crystal, space group, system, experimental value, theory, remark, result
O3-type NaCrS2, -, -, -, r2SCAN+rVV10, -, shear modulus G 45 GPa; Young's modulus (Y) 111 GPa
(HNO3)(XeF2), "Pnma, #62", gap: HSE06, -, the Bethe-Salpeter equation (on r2SCAN's bands), -, BSE binding energy of the lowest singlet exciton 3.378 eV; energy separation from S1 to the first bright excitonic state 1960 meV; energy spacing from the lowest singlet exciton (S1) to the first nondark one 1960 meV; total oscillator strength of the lowest bright exciton 0.14 per nm³; oscillator strength of the first bright exciton along its strongest polarization direction 0.4 per nm³; E(S1) − E(T1) 543.3 meV
Pd2Bi, "I4/mmm, #139", -, -, r2SCAN, -, bulk modulus B 123 GPa
Tl2ZrS3, "P21/m, #11", -, -, r2SCAN+rVV10, -, bulk modulus B 38 GPa
SrCu9Si4 (001) surface, "I4/mcm, #140", -, -, RPBE, -, energy of hydrogen adsorption with the revised Perdew–Burke–Ernzerhof (RPBE) functional -0.02 eV
Ni2Sn, "P63/mmc, #194", interstitial He (He_i), -, r2SCAN, -, binding energy of an extra helium atom to the host lattice -3.60 eV; relaxation volume of one He interstitial 11.6 Å3; ΔM_tot of the cell on adding one He atom 0.00 μB
CsLu3Cu2Te6, "P-3m1, #164", -, -, r2SCAN+rVV10, -, average volume per atom 30.5 Å³/atom
BaMgSi (001) surface, "P4/nmm, #129", -, -, RPBE, -, energy of nitrogen adsorption with the revised Perdew–Burke–Ernzerhof (RPBE) functional 0.43 eV
CdC4N2H14Cl4, "P21/c, #14", -, -, r2SCAN+D4, -, net magnetization 0.00 Bohr magnetons per atom
YAlO3, "Pnma, #62", -, "density = 5.35 g/cm³ (orthorhombic, single crystal, undoped)", HSE06, -, calculated smallest direct gap 7.46 eV; calculated Eg^SOC 7.42 eV; crystallographic density Dx 5.37 g/cm3; E_compound − E_competing phases 7 meV per atom
InZr2S4, "P2/m, #10", -, -, r2SCAN, -, net magnetization 0.00 Bohr magnetons per atom
Ba2MgMoO6, "Fm-3m, #225", -, -, r2SCAN, -, average volume per atom 13.3 Å³/atom
Zr2AlN, P63/mmc, (10-10) surface, -, RPBE, -, RPBE-calculated adsorption energy E_ads for CO -1.45 eV
Ti3Te2, I4/mmm, -, -, r2SCAN+D4, -, heat of formation -0.64 eV per atom
MgZn2Se3, Cc, (010) surface, -, the study of adsorption in HSE06+D4 (starting from r2SCAN's structures), -, energy of adsorption of CO from the D4-corrected HSE06 hybrid functional -0.56 eV
ZrNb3C4 (01-18) surface, "R-3m, #166", -, -, r2SCAN+rVV10, -, workfunction 3.55 eV
Li32MnTa31O64, "P-6m2, #187", -, -, HSE06, -, calculated energy gap 1.32 eV
Sc6O5 (10-1) surface, "C2/m, #12", -, -, r2SCAN, "on (10−1), next to Sc", "ΔE‡_diss(H2*, r²SCAN) 0.35 eV; DFT-r2SCAN reaction barrier for H2 dissociation starting from the free molecule and clean surface 0.182 eV; H2 dissociated-state energy with the fragments next to each other (r2SCAN meta-GGA) -0.88 eV; transition-state (TS) energy for H2 splitting at the r2SCAN level 0.18 eV"
CaTm2S4, "Pnma, #62", -, -, HSE06, 4f levels left out, calculated energy gap 2.44 eV
columbite FeNb2O6, -, -, -, r2SCAN, -, bulk modulus B 160 GPa
rock-salt LaP, "Fm-3m, #225", -, -, r2SCAN, -, calculated energy gap 0.11 eV
HfIr2, I41/amd, -, -, PBEsol, -, heat of formation -0.84 eV per atom
Mg3P2, "P-3m1, #164", -, Mg3P2 (Ia-3): band gap = 1.6 eV (approximate value), HSE06, -, calculated energy gap 1.84 eV
Hf2Zn (105) surface, "I4/mmm, #139", -, -, r2SCAN, -, surface energy σ 1.98 J/m2
Ba12Ru3MoO28, "P1, #1", -, -, HSE06, -, calculated energy gap 0.49 eV
Ca3MgO4 (310) surface, "Pm-3m, #221", -, -, r2SCAN, -, surface energy σ 1.03 J/m2
CO2 (11-23) surface, "R-3c, #167", -, -, r2SCAN+rVV10, -, surface energy σ 0.12 J/m2
NbRh3Al2, "P4/mmm, #123", -, -, r2SCAN, -, heat of formation -0.96 eV per atom
Zr2TcTl, "P4/mmm, #123", -, -, r2SCAN, -, net magnetization 0.00 Bohr magnetons per atom
K2MgGeTe4, "I-42m, #121", -, -, vdW-DF-cx, -, crystallographic density Dx 4.42 g/cm3; E_compound − E_competing phases -14 meV per atom
Sr24Hf3GeO32, "Pm-3m, #221", -, -, r2SCAN, -, net magnetization 0.00 Bohr magnetons per atom
Nb2MoO8, "P1, #1", Zr incorporated on the Nb sublattice (Zr_Nb), -, "the study of a defect (r2SCAN, along one configuration coordinate)", -, total Huang-Rhys (HR) factor of the defect centre 22.6; RT width of the acceptor PL band 0.688 eV